Computed values

barium–lutetium neutral-atom pair in isolation, lowest state found, E(AB) − E(A) − E(B) | scalar-relativistic PBE0 (remark: not checked against measurements) | pair interaction energy at an interatomic distance of 2.6 Å: 0.167 eV | pair interaction energy at an interatomic distance of 2.8 Å: -0.314 eV
sulfur–iron neutral-atom pair in isolation, lowest state found, E(AB) − E(A) − E(B) | scalar-relativistic MP2 (remark: not checked against measurements; far from CCSD(T), as second order isn't enough) | pair interaction energy at an interatomic distance of 1.2 Å: 19.31 eV | pair interaction energy at an interatomic distance of 1.3 Å: 10.86 eV
arsenic–iridium neutral-atom pair in isolation, lowest state found, E(AB) − E(A) − E(B) | scalar-relativistic PBE0 (remark: not checked against measurements; lacks spin-orbit coupling, which matters here) | pair interaction energy at an interatomic distance of 1.6 Å: 6.217 eV | pair interaction energy at an interatomic distance of 1.8 Å: -1.179 eV | pair interaction energy at an interatomic distance of 2 Å: -3.272 eV
silicon–tantalum neutral-atom pair in isolation, lowest state found, E(AB) − E(A) − E(B) | scalar-relativistic LDA (remark: not checked against measurements; lacks spin-orbit coupling, which matters here) | pair interaction energy at an interatomic distance of 1.5 Å: 9.724 eV | pair interaction energy at an interatomic distance of 1.6 Å: 4.519 eV | pair interaction energy at an interatomic distance of 1.8 Å: -1.319 eV | pair interaction energy at an interatomic distance of 2 Å: -3.765 eV | pair interaction energy at an interatomic distance of 2.2 Å: -4.403 eV
sulfur–copper neutral-atom pair in isolation, lowest state found, E(AB) − E(A) − E(B) | scalar-relativistic ωB97M-V (remark: not checked against measurements) | pair interaction energy at an interatomic distance of 1.1 Å: 35.74 eV | pair interaction energy at an interatomic distance of 1.2 Å: 21.85 eV | pair interaction energy at an interatomic distance of 1.3 Å: 12.67 eV | pair interaction energy at an interatomic distance of 1.4 Å: 6.594 eV | pair interaction energy at an interatomic distance of 1.5 Å: 2.624 eV | pair interaction energy at an interatomic distance of 1.6 Å: 0.098 eV
copper–barium neutral-atom pair in isolation, lowest state found, E(AB) − E(A) − E(B) | scalar-relativistic ωB97M-V (remark: not checked against measurements) | pair interaction energy at an interatomic distance of 1.3 Å: 41.76 eV | pair interaction energy at an interatomic distance of 1.4 Å: 27.22 eV | pair interaction energy at an interatomic distance of 1.5 Å: 17.73 eV | pair interaction energy at an interatomic distance of 1.6 Å: 11.51 eV | pair interaction energy at an interatomic distance of 1.8 Å: 4.773 eV | pair interaction energy at an interatomic distance of 2 Å: 1.745 eV
helium–nickel neutral-atom pair in isolation, lowest state found, E(AB) − E(A) − E(B) | scalar-relativistic CCSD(T) (remark: not checked against measurements; less sure, as one determinant describes the pair poorly) | pair interaction energy at an interatomic distance of 1.2 Å: 2.670 eV | pair interaction energy at an interatomic distance of 1.3 Å: 1.700 eV | pair interaction energy at an interatomic distance of 1.8 Å: 0.483 eV | pair interaction energy at an interatomic distance of 2 Å: 0.397 eV | pair interaction energy at an interatomic distance of 2.2 Å: 0.367 eV
an isolated pair of neutral F and Br atoms, lowest electronic state found, relative to the separate atoms | scalar-relativistic MP2 (remark: not checked against measurements) | pair interaction energy at an interatomic distance of 0.45 Å: 878.4 eV | pair interaction energy at an interatomic distance of 0.5 Å: 650.0 eV | pair interaction energy at an interatomic distance of 0.6 Å: 377.3 eV | pair interaction energy at an interatomic distance of 0.7 Å: 223.2 eV | pair interaction energy at an interatomic distance of 0.8 Å: 128.9 eV | pair interaction energy at an interatomic distance of 0.9 Å: 72.91 eV
lithium–gold neutral-atom pair in isolation, lowest state found, E(AB) − E(A) − E(B) | scalar-relativistic LDA (remark: not checked against measurements) | pair interaction energy at an interatomic distance of 0.125 Å: 9757.4 eV | pair interaction energy at an interatomic distance of 0.15 Å: 6925.9 eV | pair interaction energy at an interatomic distance of 0.2 Å: 3830.1 eV | pair interaction energy at an interatomic distance of 0.25 Å: 2348.3 eV | pair interaction energy at an interatomic distance of 0.3 Å: 1545.9 eV | pair interaction energy at an interatomic distance of 0.35 Å: 1059.2 eV
rhodium–cadmium neutral-atom pair in isolation, lowest state found, E(AB) − E(A) − E(B) | scalar-relativistic Hartree-Fock (remark: not checked against measurements) | pair interaction energy at an interatomic distance of 1.4 Å: 46.45 eV | pair interaction energy at an interatomic distance of 1.5 Å: 31.55 eV | pair interaction energy at an interatomic distance of 1.6 Å: 21.24 eV | pair interaction energy at an interatomic distance of 1.8 Å: 9.857 eV | pair interaction energy at an interatomic distance of 2 Å: 4.351 eV | pair interaction energy at an interatomic distance of 2.2 Å: 1.812 eV
an isolated pair of neutral Ge and Tl atoms, lowest electronic state found, relative to the separate atoms | scalar-relativistic CCSD(T) (remark: not checked against measurements; lacks spin-orbit coupling, which matters here) | pair interaction energy at an interatomic distance of 1.8 Å: 5.081 eV | pair interaction energy at an interatomic distance of 2 Å: 1.207 eV | pair interaction energy at an interatomic distance of 2.2 Å: -0.766 eV | pair interaction energy at an interatomic distance of 2.4 Å: -1.663 eV
an isolated pair of neutral Be and Ti atoms, lowest electronic state found, relative to the separate atoms | scalar-relativistic PBE0 (remark: not checked against measurements) | pair interaction energy at an interatomic distance of 0.3 Å: 876.1 eV | pair interaction energy at an interatomic distance of 0.35 Å: 602.6 eV | pair interaction energy at an interatomic distance of 0.4 Å: 429.7 eV | pair interaction energy at an interatomic distance of 0.45 Å: 316.8 eV | pair interaction energy at an interatomic distance of 0.5 Å: 240.5 eV | pair interaction energy at an interatomic distance of 0.6 Å: 145.8 eV
technetium–gold neutral-atom pair in isolation, lowest state found, E(AB) − E(A) − E(B) | scalar-relativistic Hartree-Fock (remark: not checked against measurements) | pair interaction energy at an interatomic distance of 0.9 Å: 429.2 eV | pair interaction energy at an interatomic distance of 1 Å: 263.3 eV | pair interaction energy at an interatomic distance of 1.1 Å: 165.1 eV | pair interaction energy at an interatomic distance of 1.2 Å: 105.8 eV | pair interaction energy at an interatomic distance of 1.3 Å: 69.21 eV | pair interaction energy at an interatomic distance of 1.4 Å: 46.54 eV
beryllium–strontium neutral-atom pair in isolation, lowest state found, E(AB) − E(A) − E(B) | scalar-relativistic CCSD(T) (remark: not checked against measurements; less sure, as one determinant describes the pair poorly) | pair interaction energy at an interatomic distance of 2 Å: 3.251 eV | pair interaction energy at an interatomic distance of 2.6 Å: 0.887 eV | pair interaction energy at an interatomic distance of 2.8 Å: 0.449 eV | pair interaction energy at an interatomic distance of 3 Å: 0.202 eV
helium–iodine neutral-atom pair in isolation, lowest state found, E(AB) − E(A) − E(B) | scalar-relativistic PBE0 (remark: not checked against measurements) | pair interaction energy at an interatomic distance of 0.1 Å: 7089.5 eV | pair interaction energy at an interatomic distance of 0.125 Å: 4905.0 eV | pair interaction energy at an interatomic distance of 0.15 Å: 3589.2 eV | pair interaction energy at an interatomic distance of 0.2 Å: 2148.0 eV | pair interaction energy at an interatomic distance of 0.25 Å: 1383.4 eV | pair interaction energy at an interatomic distance of 0.3 Å: 925.2 eV
manganese–antimony neutral-atom pair in isolation, lowest state found, E(AB) − E(A) − E(B) | scalar-relativistic PBE0 (remark: not checked against measurements) | pair interaction energy at an interatomic distance of 2.2 Å: -0.476 eV | pair interaction energy at an interatomic distance of 2.4 Å: -0.983 eV
nitrogen–iridium neutral-atom pair in isolation, lowest state found, E(AB) − E(A) − E(B) | scalar-relativistic PBE0 (remark: not checked against measurements) | pair interaction energy at an interatomic distance of 0.2 Å: 8445.3 eV | pair interaction energy at an interatomic distance of 0.25 Å: 5190.6 eV | pair interaction energy at an interatomic distance of 0.3 Å: 3380.7 eV | pair interaction energy at an interatomic distance of 0.35 Å: 2264.6 eV | pair interaction energy at an interatomic distance of 0.4 Å: 1563.8 eV | pair interaction energy at an interatomic distance of 0.45 Å: 1113.1 eV
zirconium–molybdenum neutral-atom pair in isolation, lowest state found, E(AB) − E(A) − E(B) | scalar-relativistic CCSD(T) (remark: not checked against measurements) | pair interaction energy at an interatomic distance of 2 Å: -2.786 eV
potassium–chromium neutral-atom pair in isolation, lowest state found, E(AB) − E(A) − E(B) | scalar-relativistic Hartree-Fock (remark: not checked against measurements) | pair interaction energy at an interatomic distance of 1.1 Å: 57.71 eV | pair interaction energy at an interatomic distance of 1.2 Å: 40.34 eV | pair interaction energy at an interatomic distance of 1.3 Å: 28.55 eV | pair interaction energy at an interatomic distance of 1.4 Å: 20.37 eV | pair interaction energy at an interatomic distance of 1.5 Å: 14.61 eV | pair interaction energy at an interatomic distance of 1.6 Å: 10.56 eV
platinum–lead neutral-atom pair in isolation, lowest state found, E(AB) − E(A) − E(B) | scalar-relativistic Hartree-Fock (remark: not checked against measurements) | pair interaction energy at an interatomic distance of 1 Å: 392.2 eV | pair interaction energy at an interatomic distance of 1.1 Å: 253.2 eV
strontium–antimony neutral-atom pair in isolation, lowest state found, E(AB) − E(A) − E(B) | scalar-relativistic r2SCAN (remark: not checked against measurements) | pair interaction energy at an interatomic distance of 0.3 Å: 11333.7 eV | pair interaction energy at an interatomic distance of 0.35 Å: 7776.1 eV | pair interaction energy at an interatomic distance of 0.4 Å: 5382.2 eV | pair interaction energy at an interatomic distance of 0.45 Å: 3820.4 eV | pair interaction energy at an interatomic distance of 0.5 Å: 2809.2 eV | pair interaction energy at an interatomic distance of 0.6 Å: 1629.9 eV
helium–boron neutral-atom pair in isolation, lowest state found, E(AB) − E(A) − E(B) | scalar-relativistic r2SCAN (remark: not checked against measurements) | pair interaction energy at an interatomic distance of 2 Å: 0.265 eV | pair interaction energy at an interatomic distance of 2.2 Å: 0.146 eV | pair interaction energy at an interatomic distance of 2.4 Å: 0.079 eV | pair interaction energy at an interatomic distance of 2.6 Å: 0.043 eV
sulfur–tellurium neutral-atom pair in isolation, lowest state found, E(AB) − E(A) − E(B) | scalar-relativistic PBE0 (remark: not checked against measurements) | pair interaction energy at an interatomic distance of 1.3 Å: 42.65 eV | pair interaction energy at an interatomic distance of 1.4 Å: 26.86 eV | pair interaction energy at an interatomic distance of 1.5 Å: 15.87 eV | pair interaction energy at an interatomic distance of 1.6 Å: 8.390 eV | pair interaction energy at an interatomic distance of 1.8 Å: 0.213 eV | pair interaction energy at an interatomic distance of 2 Å: -2.918 eV
an isolated pair of neutral H and Ti atoms, lowest electronic state found, relative to the separate atoms | scalar-relativistic PBE0 (remark: not checked against measurements) | pair interaction energy at an interatomic distance of 0.25 Å: 372.2 eV | pair interaction energy at an interatomic distance of 0.3 Å: 255.9 eV | pair interaction energy at an interatomic distance of 0.35 Å: 179.5 eV | pair interaction energy at an interatomic distance of 0.4 Å: 127.8 eV | pair interaction energy at an interatomic distance of 0.45 Å: 92.51 eV | pair interaction energy at an interatomic distance of 0.5 Å: 68.02 eV
yttrium–thallium neutral-atom pair in isolation, lowest state found, E(AB) − E(A) − E(B) | scalar-relativistic PBE0 (remark: not checked against measurements) | pair interaction energy at an interatomic distance of 0.8 Å: 713.6 eV | pair interaction energy at an interatomic distance of 0.9 Å: 438.3 eV | pair interaction energy at an interatomic distance of 1 Å: 276.6 eV
zinc–strontium neutral-atom pair in isolation, lowest state found, E(AB) − E(A) − E(B) | scalar-relativistic Hartree-Fock (remark: not checked against measurements) | pair interaction energy at an interatomic distance of 2 Å: 5.780 eV | pair interaction energy at an interatomic distance of 2.2 Å: 3.625 eV | pair interaction energy at an interatomic distance of 2.4 Å: 2.317 eV | pair interaction energy at an interatomic distance of 2.6 Å: 1.549 eV | pair interaction energy at an interatomic distance of 2.8 Å: 1.135 eV | pair interaction energy at an interatomic distance of 3 Å: 0.752 eV
an isolated pair of neutral Sr and Hg atoms, lowest electronic state found, relative to the separate atoms | scalar-relativistic LDA (remark: not checked against measurements) | pair interaction energy at an interatomic distance of 0.35 Å: 10286.3 eV | pair interaction energy at an interatomic distance of 0.4 Å: 7091.5 eV | pair interaction energy at an interatomic distance of 0.45 Å: 4981.3 eV | pair interaction energy at an interatomic distance of 0.5 Å: 3541.3 eV | pair interaction energy at an interatomic distance of 0.6 Å: 1920.5 eV | pair interaction energy at an interatomic distance of 0.7 Å: 1123.7 eV
yttrium–lutetium neutral-atom pair in isolation, lowest state found, E(AB) − E(A) − E(B) | scalar-relativistic PBE0 (remark: not checked against measurements) | pair interaction energy at an interatomic distance of 0.35 Å: 9367.1 eV | pair interaction energy at an interatomic distance of 0.4 Å: 6409.8 eV | pair interaction energy at an interatomic distance of 0.45 Å: 4518.2 eV | pair interaction energy at an interatomic distance of 0.5 Å: 3225.1 eV | pair interaction energy at an interatomic distance of 0.6 Å: 1679.4 eV | pair interaction energy at an interatomic distance of 0.7 Å: 945.2 eV
xenon–osmium neutral-atom pair in isolation, lowest state found, E(AB) − E(A) − E(B) | scalar-relativistic MP2 (remark: not checked against measurements) | pair interaction energy at an interatomic distance of 0.5 Å: 4358.4 eV | pair interaction energy at an interatomic distance of 0.6 Å: 2428.9 eV | pair interaction energy at an interatomic distance of 0.7 Å: 1405.0 eV | pair interaction energy at an interatomic distance of 0.8 Å: 837.1 eV | pair interaction energy at an interatomic distance of 0.9 Å: 520.6 eV | pair interaction energy at an interatomic distance of 1 Å: 332.5 eV
an isolated pair of neutral O and Nb atoms, lowest electronic state found, relative to the separate atoms | scalar-relativistic r2SCAN (remark: not checked against measurements) | pair interaction energy at an interatomic distance of 0.45 Å: 909.9 eV | pair interaction energy at an interatomic distance of 0.5 Å: 676.9 eV | pair interaction energy at an interatomic distance of 0.6 Å: 385.3 eV | pair interaction energy at an interatomic distance of 0.7 Å: 216.0 eV | pair interaction energy at an interatomic distance of 0.8 Å: 119.2 eV | pair interaction energy at an interatomic distance of 0.9 Å: 64.92 eV
manganese–iridium neutral-atom pair in isolation, lowest state found, E(AB) − E(A) − E(B) | scalar-relativistic PBE0 (remark: not checked against measurements; lacks spin-orbit coupling, which matters here) | pair interaction energy at an interatomic distance of 1.6 Å: 4.624 eV | pair interaction energy at an interatomic distance of 1.8 Å: 0.096 eV | pair interaction energy at an interatomic distance of 2 Å: -1.525 eV
an isolated pair of neutral W and Re atoms, lowest electronic state found, relative to the separate atoms | scalar-relativistic LDA (remark: not checked against measurements; lacks spin-orbit coupling, which matters here) | pair interaction energy at an interatomic distance of 1.1 Å: 155.8 eV | pair interaction energy at an interatomic distance of 1.2 Å: 90.42 eV | pair interaction energy at an interatomic distance of 1.3 Å: 50.56 eV | pair interaction energy at an interatomic distance of 1.4 Å: 26.16 eV | pair interaction energy at an interatomic distance of 1.5 Å: 11.36 eV | pair interaction energy at an interatomic distance of 1.6 Å: 2.554 eV